Computed values

According to transition-state theory on optB88-vdW//r2SCAN+rVV10 (no better than guessing on published processes), the initial uptake of SiHCl3 with no inhibitor on bare Si(100), with buckled dimers (p(2×2)) versus amorphous Si2N2O with 1.7 NH2, 3.4 OH and 3.4 NH per nm² (10 Pa precursor partial pressure) (remark: r2SCAN+rVV10 missed its lab check on sticking probabilities; first steps on ideal surfaces, not a film's selectivity; one patch of a glass that a learned potential made; the slab has a lower form; this approach missed its lab check on selectivity) has a log₁₀ of the uptake rate on bare Si relative to that on Si₂N₂O (T = 400 °C) of 1.1, a log₁₀ of the uptake rate on bare Si relative to that on Si₂N₂O (T = 500 °C) of 1.2 and a log₁₀ of the uptake rate on bare Si relative to that on Si₂N₂O (T = 600 °C) of 0.9.